Simulation summary

1. 2H-MoS₂ in #194, O–O defect pair (O_S–O_S), 2H polytype, at the measured lattice, charge 0, atom: Mo with 2 O at 2.06 Å and 4 S at 2.40 Å, 2.1 Å from the defect: PBEsol ΔSCF on r2SCAN geometries (remark: such values missed their lab check, which had only other elements) EB(Mo 3d) − EB(Mo 3d, perfect crystal) 0.45 eV